[DFT-PBEsol] Y₈Ge₃SbTe₄ (R3̄m, rhombohedral), neutral tellurium antisite on the germanium site (Te_Ge), 32-atom cell, from the pure elements: ΔE_f = -0.94 eV
[DFT-r2SCAN] Mg₃RhPt₂In₃ (P31m, trigonal), neutral magnesium antisite on the indium site (Mg_In), 54-atom cell, from the pure elements (remark: doubtful: it includes the strain energy of another functional's geometry): ΔE_f = -0.07 eV
[DFT-PBEsol] IrCo₆Ni (P6̄m2, hexagonal), neutral cobalt-site vacancy (V_Co) (site 2 of 2), 24-atom cell, from the pure elements: ΔE_f = 2.11 eV
[DFT-PBEsol] TiTaNb (P3m1, trigonal), neutral tantalum antisite on the niobium site (Ta_Nb), 27-atom cell, from the pure elements: ΔE_f = 0.06 eV
[DFT-PBEsol] In₄Al₄As₅Sb₃ (Cm, monoclinic), neutral aluminum antisite on the arsenic site (Al_As) (site 3 of 5), 32-atom cell, from the pure elements (remark: doubtful: it relaxed to a cell whose proportions differ from the given one's by over 8%): ΔE_f = 1.73 eV
[r2SCAN+rVV10] WMo2VSe8 (P3m1), neutral Se vacancy (site 5 of 8), 36-atom cell, from the pure elements: ΔE_f = 3.19 eV
[MS-B86bl] Ti₃NbGe₅Si₃ (P2, monoclinic), neutral titanium-site vacancy (V_Ti) (next to 5 Ge, 2 Nb, 5 Si and 2 Ti), 36-atom cell, from the pure elements (remark: doubtful: it includes the strain energy of another functional's geometry): ΔE_f = 3.77 eV
[MACE-MPA-0 (machine-learned potential)] Zr₁₀Ga₃Sb₃ (P6̄2m, hexagonal), neutral zirconium-site vacancy (V_Zr) (8-fold site), 32-atom cell, from the pure elements: ΔE_f = 1.84 eV
[DFT-r2SCAN] HfTiGe₂O₈ (Imm2, orthorhombic), neutral oxygen-site vacancy (V_O) (site 2 of 4), 24-atom cell, from the pure elements: ΔE_f = 4.64 eV
[DFT-r2SCAN] BaVSnF₆ (P1, triclinic), neutral fluorine-site vacancy (v_F) (site 6 of 6), 27-atom cell, from the pure elements (remark: doubtful: it includes the strain energy of another functional's geometry): ΔE_f = 5.36 eV
[rev-vdW-DF2] Ba2GeNAs (P21/m), neutral Ba vacancy (3-fold site), 40-atom cell, from the pure elements: ΔE_f = 3.78 eV
[AM05] Cd₂Sn₂As₃Sb (C2, monoclinic), neutral tin-site vacancy (V_Sn), 32-atom cell, from the pure elements (remark: doubtful: it includes the strain energy of another functional's geometry): ΔE_f = 1.16 eV
[MACE-MPA-0 (machine-learned potential)] Ba₄Hf₃TiO₁₂ (Amm2, orthorhombic), neutral oxygen-site vacancy (V_O) (site 1 of 5), 40-atom cell, from the pure elements: ΔE_f = 6.03 eV
[r2SCAN+D3(BJ)] La₂H₂Cl₃I (P3m1, trigonal), neutral interstitial chlorine (Clᵢ), 32-atom cell, from the pure elements: ΔE_f = 1.35 eV
[DFT-PBEsol] Mg₅In₆Al (Immm, orthorhombic), neutral indium-site vacancy (V_In) (next to 1 Al, 4 In and 7 Mg), 36-atom cell, from the pure elements: ΔE_f = 0.81 eV
[DFT-PBEsol] MgRh2BiO6 (R3), neutral O vacancy (3-fold site), 40-atom cell, from the pure elements: ΔE_f = 3.15 eV
[r2SCAN+D3(BJ)] HfTiBr₆ (P3̄1m, trigonal), neutral bromine-site vacancy (V_Br), 24-atom cell, from the pure elements (remark: doubtful: the reference from which the result counts may be unsound): ΔE_f = 3.34 eV
[DFT-HSE06] Cd₃ZnSe₂Te₂ (Amm2, orthorhombic), neutral zinc-site vacancy (V_Zn), 32-atom cell, from the pure elements (remark: doubtful: it includes the strain energy of another functional's geometry): ΔE_f = 3.46 eV
[DFT-r2SCAN] BaCa₂ZnSe₄ (Cmcm, orthorhombic), neutral selenium-site vacancy (V_Se) (next to 4 Ca), 32-atom cell, from the pure elements: ΔE_f = 4.94 eV
[mBEEF] ThPtIn (P-62m), neutral Pt-on-Th antisite, 27-atom cell, from the pure elements (remark: doubtful: it includes the strain energy of another functional's geometry): ΔE_f = 2.39 eV
[DFT-PBEsol] InAuCuBi (P3m1, trigonal), neutral carbon interstitial defect (Cᵢ), 36-atom cell, from the pure elements: ΔE_f = 3.93 eV
[DFT-r2SCAN] Ti₆CuZn (P4/mmm, tetragonal), neutral titanium antisite on the copper site (Ti_Cu), 32-atom cell, from the pure elements: ΔE_f = 0.40 eV
[vdW-DF-cx] PtPdTe₃Se, neutral tellurium-site vacancy (V_Te) (site 1 of 3) in a sheet, 24-atom cell, from the pure elements (remark: doubtful: it includes the strain energy of another functional's geometry): ΔE_f = 1.53 eV
[DFT-r2SCAN] Ba8RhPtAg2 (P2/m), neutral Rh-on-Ag antisite, 24-atom cell, from the pure elements: ΔE_f = -0.05 eV